DFT results

compound & symmetry & case & functional & remark & principal ¹⁷O hyperfine value (smallest in size) [MHz] & principal ¹⁷O hyperfine value (middle in size) [MHz] & principal ¹⁷O hyperfine value (largest in size) [MHz] & core-polarization part of the isotropic ¹⁷O hyperfine coupling [MHz] \\
\hline
HfSiO4 & I41/amd & F on O's site next to Si on Hf's site, charge 0, spin 1/2, about C1 symmetry, nucleus: O with 1 Si at 1.60 Å and 1 Hf at 2.15 Å, 2.45 Å from the atom with the most spin & HSE & - & -79.9 & -80.1 & -104 & 5.04 \\
α-Al$_{2}$O$_{3}$ & No. 167 & La on the Al site neighboring an O vacancy defect (La$_{Al}$–v$_{O}$), charge +1, spin 1/2, about C1 symmetry, nucleus: O with 4 Al at 1.81 to 1.98 Å, 1.81 Å from the atom with the most spin & HSE & - & -15.5 & -15.6 & -25.9 & 2.33 \\
alpha-quartz SiO$_{2}$ & No. 154 & Al on the Si site neighboring Hf on the Si site (Al$_{Si}$–Hf$_{Si}$), charge 0, spin 1/2, about C1 symmetry, nucleus: O with 1 Al at 1.79 Å and 1 Hf at 2.01 Å, with the most spin & HSE & HSE06, which gave the structure, may spread the hole too far & 55.5 & 56.6 & -248 & 85.7 \\
HfZrO4 & Pc & C on O's site next to F on O's site, polar orthorhombic phase, Hf and Zr in alternate (001) planes, charge 0, spin 1/2, on the O site with 1 Hf and 2 Zr at a mean 2.11 Å and the O site with 2 Hf and 2 Zr at a mean 2.19 Å, about C1 symmetry, nucleus: O with 2 Zr at 2.00 to 2.19 Å and 1 Hf at 2.16 Å, 2.81 Å from the atom with the most spin & HSE & this charge is never the stable one & -5.06 & -5.19 & -14.2 & 2.27 \\
monoclinic HfO2 & P21/c & Sr on Hf's site next to interstitial H, charge 0, spin 1/2, about C1 symmetry, nucleus: O with 2 Hf at 2.03 to 2.10 Å, 1 O at 2.08 Å and 1 Sr at 2.36 Å, with the most spin & HSE & this charge is never the stable one & 34.5 & 36.2 & -237 & 78.0 \\
m-ZrO$_{2}$ & - & Al on the Zr site neighboring Ge on the Zr site (Al$_{Zr}$–Ge$_{Zr}$), charge 0, spin 1/2, about C1 symmetry, nucleus: O with 1 Al at 1.88 Å and 2 Zr at 2.02 to 2.15 Å, 2.61 Å from the atom with the most spin & HSE & a lower, rearranged state exists & 0.88 & 0.92 & -9.49 & 2.57 \\
zircon-type ZrSiO$_{4}$ & - & Y on the Zr site (Y$_{Zr}$), charge +1, spin 1, about C1 symmetry, nucleus: O with 1 Si at 1.66 Å and 2 Zr at 2.22 to 2.29 Å, 6.87 Å from the atom with the most spin & HSE & - & 2.55 & 3.26 & -80.5 & 23.5 \\